Simulation summary

Crystal  Space group  System  Functional  Electron affinity [eV]
BiVO4  Pbcn  (010) surface, 17.8 Å film  r2SCAN+rVV10  4.87
NaBaHgBi(110) surface  F-43m  14.1 Å film  PBEsol  2.91
CuCo2As2O8(001) surface  P-1  6.2 Å film  r2SCAN  6.24
CaMgCu2P2(11-20) surface  P-3m1  3.9 Å film  HSE06  3.30